DFT results

Formula & Symmetry & System & Theory & Remark & Result \\
\hline
Ca6Te2Se3 & C2/m & - & hybrid DFT (HSE06) & without LO-TO splitting & highest phonon wavenumber at q = 0 (without LO–TO splitting) 236 cm^-1 \\
lithium cadmium tin bromide Li$_2$CdSnBr$_6$ & R3 & (10$\bar{1}$0)-plane biaxial strain: +1.5% & rev-vdW-DF2 & - & total energy per atom referenced to zero strain 1.399 meV/atom; ⟨σ$_∥$⟩ (tension positive) 0.536 GPa \\
Mg2AsH & R-3m & - & DFT (LDA) & - & minimum optical phonon frequency ω$_{min}$ at the Γ point (imaginary modes negative) -357.0 cm^-1 \\
Ge$_5$Si$_3$ & Cm & (010)-plane biaxial strain: +1% & hybrid DFT (HSE06) & without LO-TO splitting & highest phonon wavenumber at q = 0 (without LO–TO splitting) 410 cm^-1 \\
Ba$_2$Mg$_3$Al intermetallic & R$\bar{3}$m & - & DFT-PBEsol & - & (ρλ)_ab 21.32 10⁻¹⁶ Ω m²; bulk resistivity × MFP, c direction 15.29 10⁻¹⁶ Ω m²; VRH Poisson's ratio 0.250; polycrystalline longitudinal sound velocity 3.803 km s⁻¹; speed of sound (shear waves, polycrystal) 2.195 km s⁻¹; Debye temperature from elastic constants 233.0 K \\
Pt$_5$Zn$_3$ intermetallic & R$\bar{3}$m & - & PET-MAD-S 1.6 (machine-learned potential) & - & atomic volume 14.7 Å³ per atom \\
VPd$_2$Al intermetallic & Fm$\bar{3}$m & - & DFT (r2SCAN) & not the ground state & formation energy per atom -0.52 eV atom⁻¹ \\
Hf$_2$ZrS$_2$Se$_4$ & C2/m & ε$_{biax}$ = -3% in the (001) plane, all other strains zero & r2SCAN+D3(BJ) & - & minimum optical phonon frequency ω$_{min}$ at the Γ point (imaginary modes negative) 58.62 cm^-1 \\